First-principles data

[r²SCAN] amorphous InZnO_x (In/Zn = 1/3), O vacancy holding one H (charge -1; with two electrons trapped on metals) (remark: not checked against measurements; a learned potential made the glass; with the core hole its sign may differ; most sites may ionize in a larger cell; some sites aren't minima in HSE06; some sites include a lasting rearrangement of the glass; most sites are probably less stable than at charge +1): 1σ spread of the initial-state O 1s core-level shift over 27 defect sites, each averaged over all O within 4 Å of the defect, referenced to the same atoms without the defect = 0.06 eV